DFT results

crystal	space group	theory	remark	result
β-TiCl<sub>3</sub>	-	r²SCAN+rVV10//rev-vdW-DF2	not checked against measurements; has imaginary modes; open d shells are described poorly without a U	Gibbs free energy of formation at 200 °C from solid Ti and Cl<sub>2</sub> gas at 1 bar (harmonic approximation) -1.690 eV/atom; Gibbs free energy of formation at 300 °C from solid Ti and Cl<sub>2</sub> gas at 1 bar (harmonic approximation) -1.633 eV/atom; Gibbs free energy of formation at 400 °C from solid Ti and Cl<sub>2</sub> gas at 1 bar (harmonic approximation) -1.576 eV/atom
Ir<sub>2</sub>Si	Pnma, no. 62	r²SCAN+rVV10//rev-vdW-DF2	not checked against measurements	Gibbs energy of formation, harmonic approximation, 200 °C -0.496 eV/atom; Gibbs energy of formation, harmonic approximation, 300 °C -0.497 eV/atom; Gibbs energy of formation, harmonic approximation, 400 °C -0.498 eV/atom
Magnéli phase V<sub>5</sub>O<sub>9</sub>	P-1, no. 2	r²SCAN+rVV10//rev-vdW-DF2	not checked against measurements; open d shells are described poorly without a U	Gibbs free energy of formation at 200 °C from solid V and O<sub>2</sub> gas at 1 bar (harmonic approximation) -2.428 eV/atom; Gibbs free energy of formation at 300 °C from solid V and O<sub>2</sub> gas at 1 bar (harmonic approximation) -2.367 eV/atom; Gibbs free energy of formation at 400 °C from solid V and O<sub>2</sub> gas at 1 bar (harmonic approximation) -2.308 eV/atom
WOCl<sub>3</sub>	P4<sub>2</sub>/mnm, no. 136	RPBE//rev-vdW-DF2	not checked against measurements; has imaginary modes	harmonic free energy of formation at 200 °C from solid W and O<sub>2</sub> gas at 1 bar and Cl<sub>2</sub> gas at 1 bar -0.820 eV/atom; harmonic free energy of formation at 300 °C from solid W and O<sub>2</sub> gas at 1 bar and Cl<sub>2</sub> gas at 1 bar -0.756 eV/atom; harmonic free energy of formation at 400 °C from solid W and O<sub>2</sub> gas at 1 bar and Cl<sub>2</sub> gas at 1 bar -0.692 eV/atom
rhombohedral B<sub>13</sub>N<sub>2</sub>	-	RPBE//rev-vdW-DF2	not checked against measurements; has imaginary modes; its phonons are doubtful	ΔG<sub>f</sub> at T = 200 °C, p(N<sub>2</sub>) = 1 bar (harmonic, reference states: α-B, N<sub>2</sub> gas) -0.102 eV/atom; ΔG<sub>f</sub> at T = 300 °C, p(N<sub>2</sub>) = 1 bar (harmonic, reference states: α-B, N<sub>2</sub> gas) -0.091 eV/atom; ΔG<sub>f</sub> at T = 400 °C, p(N<sub>2</sub>) = 1 bar (harmonic, reference states: α-B, N<sub>2</sub> gas) -0.081 eV/atom
rhombohedral B<sub>4</sub>C	-	r²SCAN+rVV10//rev-vdW-DF2	not checked against measurements	Gibbs energy of formation, harmonic approximation, 200 °C -0.051 eV/atom; Gibbs energy of formation, harmonic approximation, 300 °C -0.051 eV/atom; Gibbs energy of formation, harmonic approximation, 400 °C -0.051 eV/atom
NbP<sub>2</sub>	C2/m, no. 12	optB88-vdW//rev-vdW-DF2	not checked against measurements	harmonic Gibbs free energy of formation at 200 °C from solid Nb and black phosphorus -0.678 eV/atom; harmonic Gibbs free energy of formation at 300 °C from solid Nb and black phosphorus -0.671 eV/atom; harmonic Gibbs free energy of formation at 400 °C from solid Nb and black phosphorus -0.664 eV/atom
VP<sub>4</sub>	C2/c, no. 15	r²SCAN+rVV10//rev-vdW-DF2	not checked against measurements	harmonic Gibbs free energy of formation at 200 °C from solid V and black phosphorus -0.407 eV/atom; harmonic Gibbs free energy of formation at 300 °C from solid V and black phosphorus -0.401 eV/atom; harmonic Gibbs free energy of formation at 400 °C from solid V and black phosphorus -0.395 eV/atom
Ni2Si	Pnma	RPBE//rev-vdW-DF2	not checked against measurements	Gibbs energy of formation, harmonic approximation, 200 °C -0.527 eV/atom; Gibbs energy of formation, harmonic approximation, 300 °C -0.529 eV/atom; Gibbs energy of formation, harmonic approximation, 400 °C -0.530 eV/atom
tugarinovite (MoO<sub>2</sub>)	-	r²SCAN+rVV10//rev-vdW-DF2	not checked against measurements	Gibbs free energy of formation at 200 °C from solid Mo and O<sub>2</sub> gas at 1 bar (harmonic approximation) -1.843 eV/atom; Gibbs free energy of formation at 300 °C from solid Mo and O<sub>2</sub> gas at 1 bar (harmonic approximation) -1.780 eV/atom; Gibbs free energy of formation at 400 °C from solid Mo and O<sub>2</sub> gas at 1 bar (harmonic approximation) -1.717 eV/atom
Pd2Si	P-62m	r²SCAN+rVV10//rev-vdW-DF2	not checked against measurements; counts from a falsely ferromagnetic state of an element	Gibbs energy of formation, harmonic approximation, 200 °C -0.709 eV/atom; Gibbs energy of formation, harmonic approximation, 300 °C -0.713 eV/atom; Gibbs energy of formation, harmonic approximation, 400 °C -0.716 eV/atom
rhombohedral ScF<sub>3</sub>	R-3c, no. 167	RPBE//rev-vdW-DF2	not checked against measurements; has imaginary modes	Gibbs free energy of formation at 200 °C from solid Sc and F<sub>2</sub> gas at 1 bar (harmonic approximation) -3.565 eV/atom; Gibbs free energy of formation at 300 °C from solid Sc and F<sub>2</sub> gas at 1 bar (harmonic approximation) -3.506 eV/atom; Gibbs free energy of formation at 400 °C from solid Sc and F<sub>2</sub> gas at 1 bar (harmonic approximation) -3.449 eV/atom
CdCl2-type NiI<sub>2</sub>	-	r²SCAN+rVV10//rev-vdW-DF2	not checked against measurements; open d shells are described poorly without a U	Gibbs free energy of formation at 200 °C from solid Ni and I2 gas at 1 bar (harmonic approximation) -0.358 eV/atom; Gibbs free energy of formation at 300 °C from solid Ni and I2 gas at 1 bar (harmonic approximation) -0.307 eV/atom; Gibbs free energy of formation at 400 °C from solid Ni and I2 gas at 1 bar (harmonic approximation) -0.256 eV/atom
HfBr3	P63/mcm	r²SCAN+rVV10//rev-vdW-DF2	not checked against measurements; has imaginary modes; open d shells are described poorly without a U	Gibbs free energy of formation at 200 °C from solid Hf and Br<sub>2</sub> gas at 1 bar (harmonic approximation) -1.417 eV/atom; Gibbs free energy of formation at 300 °C from solid Hf and Br<sub>2</sub> gas at 1 bar (harmonic approximation) -1.359 eV/atom; Gibbs free energy of formation at 400 °C from solid Hf and Br<sub>2</sub> gas at 1 bar (harmonic approximation) -1.302 eV/atom
VBr<sub>2</sub>	C2/m, no. 12	optB88-vdW//rev-vdW-DF2	not checked against measurements; open d shells are described poorly without a U	Gibbs free energy of formation at 200 °C from solid V and Br<sub>2</sub> gas at 1 bar (harmonic approximation) -0.884 eV/atom; Gibbs free energy of formation at 300 °C from solid V and Br<sub>2</sub> gas at 1 bar (harmonic approximation) -0.829 eV/atom; Gibbs free energy of formation at 400 °C from solid V and Br<sub>2</sub> gas at 1 bar (harmonic approximation) -0.775 eV/atom
AlB2-type TiB<sub>2</sub>	-	optB88-vdW//rev-vdW-DF2	not checked against measurements	Gibbs energy of formation, harmonic approximation, 200 °C -1.035 eV/atom; Gibbs energy of formation, harmonic approximation, 300 °C -1.031 eV/atom; Gibbs energy of formation, harmonic approximation, 400 °C -1.026 eV/atom